Na3Ca3P2Sb (P-62m, hexagonal); mBEEF; mean electron mass: 0.31 electron masses